DFT results

We ran TASK on an O vacancy with added NH near the interface of amorphous HfO2 on amorphous SiO2 (1.2 Å into the amorphous HfO2 from interface 1) (remark: one site in one model; a metastable level in HSE06; the passivant doesn't stay bonded at the defect; includes a wider rearrangement of the stack; the same calculation in HSE06 missed its lab check) and found that its transition level above valence band of amorphous HfO2 (+3/+2) is 1.60 eV.